crystal	symmetry	case	theory	remark	result
acetic acid adsorbed on fluorinated monoclinic HfO2(001), with 7.6 bridging F per nm²	-	molecular adsorption, coverage 0.95 nm⁻²	RPBE-D3//r2SCAN+rVV10	not checked against measurements; one of several forms of this termination; the surface is metastable, as it has a lower form	energy of adsorption, negative when adsorption is favorable -1.24 eV
an extra F atom in amorphous Ti35Si22N43	-	in one cell, at the highest saddle of the easiest endless path, with nearby atoms Ti 1.99, Ti 2.00, Si 2.40 Å away	r²SCAN	a learned potential made the glass	AIM charge of F -0.82 e; estimated fluorine partial volume v_F 9.8 Å^3; largest single-atom displacement in the host matrix (species: Si) 0.97 Å
W(110) (clean surface)	-	tetrakis(dimethylamido)hafnium adsorbed on a full inhibitor layer of CF3COOH (bound by CF3COOH → C2OF3* + O* + ½ H2; 3.4 per nm²), 10 Pa gas pressure, 1.48 nm² cell	transition-state theory on r2SCAN+rVV10	not checked against measurements; the adsorbed precursor is ionized, so this holds only at about one per cell; with estimated vibrations	log10(equilibrium coverage) of the molecularly adsorbed species at 250 °C, as a fraction of sites and with reactions neglected -3.5
α-aluminum(III) oxide	-	complex of Cl substituting for O and C substituting for O, charge state +1	r²SCAN	such values missed their lab check, which had only other elements	Al 2p EB(defective) − EB(pristine) in the initial-state picture for an atom 1.8 Å from the defect centre 0.22 eV; Al 2p EB(defective) − EB(pristine) in the initial-state picture for an atom 2.3 Å from the defect centre -0.13 eV; Al 2p EB(defective) − EB(pristine) in the initial-state picture for an atom 2.4 Å from the defect centre -0.13 eV; Al 2p binding energy shift from the defect-free crystal in the initial-state approximation, for one atom 2.6 Å from the defect centre (lower value of 2 site types at this distance) 0.00 eV; Al 2p BE shift vs. defect-free bulk in the initial-state approximation (single atom 2.6 Å from the defect centre, higher-valued of 2 environments at this distance) 0.56 eV; Al 2p EB(defective) − EB(pristine) in the initial-state picture for an atom 2.8 Å from the defect centre 0.56 eV
molybdenum	Im-3m	Ru diffusion via vacancies, occupying the Mo lattice site, associated with a missing Mo atom	r²SCAN	-	Q_Bader(Ru), lowest-energy state -0.82 e; local magnetic moment on Ru in the most stable configuration 0.0 μ_B; relaxation volume Ω_rel of the lowest-energy state -8.1 Å^3; minimum Ru-Mo distance in the ground state 2.69 Å
non-crystalline In–Ga–Zn oxide with [In]:[Ga]:[Zn] = 10:1:1	-	In atom (bonded to 6 O; 2.56 Å from the defect) at interstitial H (charge +1; as a hydroxyl; nearest metals Zn at 2.2 Å, In at 2.6 Å, In at 2.7 Å, In at 2.8 Å and In at 2.9 Å)	LAK on r2SCAN geometries	such values missed their lab check, which had only other elements; a learned potential made the glass	C_Q(¹¹⁵In) 196 MHz
amorphous Ga-Zn oxide (Ga:Zn = 1:2)	-	O atom (bonded to 4 Zn; 2.93 Å from the defect) at interstitial H (charge -1; as a hydroxyl; nearest metals Zn at 2.4 Å, Ga at 2.4 Å, Zn at 2.4 Å, Zn at 2.7 Å and Zn at 2.7 Å)	LAK on r2SCAN geometries	such values missed their lab check; a learned potential made the glass; metals trap two of the electrons, and in HSE06 such forms are almost never as stable as charge +1; the sign means little, as η is near 1	¹⁷O quadrupole coupling C_Q (eQV_zz/h) -1.55 MHz
pair of neutral V and Ru atoms in vacuum	-	lowest state found, E(AB) − E(A) − E(B)	scalar-relativistic r2SCAN	not checked against measurements	interaction energy ΔE_int at 0.6 Å 952.7 eV; interaction energy ΔE_int at 0.7 Å 526.5 eV; interaction energy ΔE_int at 0.8 Å 292.3 eV